## orthorhombic BaSc<sub>2</sub>Sn<sub>3</sub> (Pmma, orthorhombic)
DFT (r2SCAN) results
volume: 30.1 Å³/atom